Calculated properties

[r2SCAN+rVV10] initially clean diamond(100)-(2×1) with symmetric dimers after adsorption of 7.9 H atoms per nm², 1.01 nm² cell (remark: from a provisional projection; r2SCAN+rVV10's magnetism here may be an artefact): mean H-C ICOHP (added H bonded to 1 C) = -8.31 eV, mean H-C bond order ICOBI (added H bonded to 1 C) = 0.91